We ran HSE06 ΔSCF on r2SCAN+rVV10 geometries on a surface Hf atom (bonded to 6 O, and to F of the adsorbate; 1.6 Å below the adsorbate-free surface's top heavy atom; one of 2 alike) beside intact adsorbed MoF6 on hydroxylated monoclinic HfO2(-111), with 2.3 terminal OH and 2.3 bridging OH per nm² (coverage 0.76 per nm²) (remark: its lab check passed, but had no case like this; partly dissociated, with a bond stretched by over 18%; its calibration, in a metal, may not carry over; less sure for a transition metal in a compound) and found that its core-level Hf 4f7/2 binding energy (from the vacuum level of the adsorbate-free surface, calibrated to one measured line) is 21.60 eV.